Calculated properties

When interstitial Ni in Be2SnSiP4 in I-4 is calculated with the study of a defect in HSE06 (with r2SCAN's lattice and size correction), the donor ionisation energy EC − ED calculated with HSE06 is 1.19 eV and the HSE06-calculated depth ΔE of the deepest defect level from the closer of Ec and Ev is 0.44 eV.
When Sb on Zn's site in ZnMo2O7 in P21 is calculated with the study of a defect in HSE06 (with r2SCAN's lattice and size correction), the donor ionisation energy EC − ED calculated with HSE06 is 1.33 eV, the defect acceptor charge transition level (CTL) relative to EV from the HSE06 hybrid functional is 4.47 eV and the HSE06-calculated depth ΔE of the deepest defect level from the closer of Ec and Ev is 1.59 eV.